Calculated properties

Compound, Space group, Method, Result
CsNiO2, C2/c, r²SCAN+U, E(lowest non-altermagnetic order) − E(lowest altermagnetic order) -2.4 meV per magnetic atom; average altermagnetic (AM) splitting of opposite-spin bands 0.000 eV; maximum altermagnetic spin splitting 0.00 eV; maximum spin polarization of the current over all directions 0.0 %
TiMoF₆, P2₁/c, r2SCAN, E(lowest non-altermagnetic order) − E(lowest altermagnetic order) 0.0 meV per magnetic atom; average altermagnetic (AM) splitting of opposite-spin bands 0.013 eV; maximum altermagnetic spin splitting 0.06 eV
α-Fe₂O₃, R3̄c, r²SCAN+U, E(lowest non-altermagnetic order) − E(lowest altermagnetic order) 82.9 meV per magnetic atom
La₂FeAs₄, Fmm2, r2SCAN, E(lowest non-altermagnetic order) − E(lowest altermagnetic order) 3.5 meV per magnetic atom; average altermagnetic (AM) splitting of opposite-spin bands 0.032 eV; maximum altermagnetic spin splitting 0.20 eV; maximum spin polarization of the current over all directions 1 %